{"compound": "Si₃H₈* → SiH₃SiH₂* + SiH₃* step on a mixed Ru/Si-terminated CsCl-type RuSi(110) slab carrying 14.4 extra Si atoms per nm²", "system": "0.97 nm² cell", "method": "rev-vdW-DF2", "remark": "this method missed its lab check on clean surfaces' barriers; the clean surface was searched harder than the layer; it binds differently on the clean surface", "transition-state destabilization relative to the clean surface, both energies referenced to the gas (positive = less stable) [eV]": 3.24}
{"compound": "w-InN", "system": "V_N, charge +1, no free-carrier scattering, 1e20 defects/cm³, 300 K, relaxation-time approximation", "method": "HSE06 (partly with r²SCAN force constants) + T-matrix and Boltzmann transport", "remark": "the same calculation in r2SCAN missed its lab check on dopants that give free carriers; the defect's scattering is probably a little low; a lower structure may have been missed; this charge state may not be the stable one", "frequency below which phonons contribute 50% of κL [THz]": 1.4, "phonon MFP Λ at κ_cum/κL = 50% [nm]": 230}